Computed values

DFT-r2SCAN gives trigonal Sr3Ca3IrPt2 (space group No. 156) a cell volume per atom of 30.0 Å³/atom.